{"compound": "a-InGaZnO₄ at a low density of 5.53 g/cm³", "system": "O atom (bonded to 2 Ga and 1 Zn; 3.66 Å from the defect) at interstitial H (charge +1; as a hydroxyl; nearest metals Zn at 2.5 Å, In at 2.6 Å, In at 2.6 Å, In at 2.7 Å and Ga at 2.9 Å)", "method": "HSE06 on r2SCAN geometries", "remark": "such values missed their lab check; a learned potential made the glass", "quadrupole coupling C_Q of ¹⁷O [MHz]": 5.81}
{"compound": "amorphous InGaZnO_x (In/Ga/Zn molar ratio 5/1/3)", "system": "In atom (bonded to 6 O at 2.17 to 2.49 Å), melt-quench model no. 2, without defects", "method": "LAK on r2SCAN geometries", "remark": "such values missed their lab check, which had only other elements; a learned potential made the glass", "quadrupole coupling C_Q of ¹¹⁵In [MHz]": 205}
{"compound": "Si-N cleavage reaction in the SiN_x wet etch by aqueous H₂SO₄ (model cluster Si(NH₂)₃-NHSiH₃)", "system": "1 M pre-complexed etchant, +3 explicit H2O, associative route", "method": "ωB97M-V/SMD//B3LYP-D4", "remark": "this method missed its lab check; in ωB97M-V/SMD it lies below a neighboring minimum, so is no barrier from that side", "Gibbs energy of the second transition state relative to the separated reactants (H transfer, 25 °C) [kJ/mol]": -50.1, "Gibbs energy of the fifth transition state relative to the separated reactants (H transfer, 25 °C) [kJ/mol]": -80.0, "Gibbs energy of the sixth transition state relative to the separated reactants (H transfer, 25 °C) [kJ/mol]": -76.1}
{"compound": "bare Ru(0001)", "system": "reaction RuO4 → RuO3* + O* at a full inhibitor layer of C6H6 (bound by C6H6 → C6H6*; 2.5 per nm²), 1.57 nm² cell, gas at 10 Pa", "method": "transition-state theory on optB88-vdW//r2SCAN+rVV10", "remark": "not checked against measurements; an upper limit; includes a rearrangement of the surface; the inhibitors move aside, over an unknown barrier; with estimated vibrations", "log10 of the net rate per site in s⁻¹, ignoring competing reactions (150 °C)": 4.3, "log10 of the net rate per site in s⁻¹, ignoring competing reactions (250 °C)": 4.3, "log10 of the net rate per site in s⁻¹, ignoring competing reactions (350 °C)": 4.2}
{"compound": "amorphous InGaZnO_x (In/Ga/Zn molar ratio 1/1/2)", "system": "In atom (with a share of the trapped electrons; neighbours O at 2.17, 2.19, 2.23 and 2.28 Å; nearest metal Zn at 2.66 Å; 1.89 Å from the defect) at an O vacancy (charge 0; the missing O was bonded to 1 In, 1 Ga and 2 Zn; nearest metals Zn at 1.6 Å, In at 1.9 Å, Zn at 2.3 Å, Ga at 2.5 Å and Zn at 3.2 Å)", "method": "HSE06 on r2SCAN geometries", "remark": "such values missed their lab check, which had only other elements; a learned potential made the glass; it may ionize in a larger cell; includes a lasting rearrangement of the glass", "quadrupole coupling C_Q of ¹¹⁵In [MHz]": -242, "field-gradient asymmetry η": 0.81}
{"compound": "step from cyclo[C(CHCH₃)CHCH(O)CHCHCH]* and O* (initial state) to cyclo[C(CHCH₂)CHCH(O)CHCHCH]* and OH* (final state) on the Mo(111) facet", "method": "r2SCAN+rVV10//rev-vdW-DF2", "remark": "not checked against measurements", "reaction energy (each species adsorbed separately) [eV]": 0.18}
{"compound": "gas-phase silylation reaction MoO₂F₂ + Si₂H₆ → MoO₂(SiH₃)F + SiH₃F", "method": "transition-state theory with Eckart tunneling on ωB97M-V//ωB97X-D3(BJ)", "remark": "not checked against measurements", "log10 of the reaction probability per collision (100 °C, high-pressure limit)": -23.2, "log10 of the reaction probability per collision (200 °C, high-pressure limit)": -19.4, "log10 of the reaction probability per collision (300 °C, high-pressure limit)": -16.9, "log10 of the reaction probability per collision (400 °C, high-pressure limit)": -15.1}
{"compound": "hydroxylated monoclinic HfO2(-111), with 2.3 terminal OH and 2.3 bridging OH per nm²", "system": "reaction O-H* + MoF6 → O-MoF5* + HF (first ligand exchange), 1.31 nm² cell", "method": "transition-state theory on r2SCAN+rVV10", "remark": "this method missed its lab check on barriers; other bonds change too", "log10 of the rate constant of crossing the barrier in s⁻¹ (from the adsorbed state, 100 °C)": 2.3, "log10 of the rate constant of crossing the barrier in s⁻¹ (from the adsorbed state, 200 °C)": 4.7, "log10 of the rate constant of crossing the barrier in s⁻¹ (from the adsorbed state, 300 °C)": 6.2, "log10 of the rate constant of crossing the barrier in s⁻¹ (from the adsorbed state, 400 °C)": 7.3}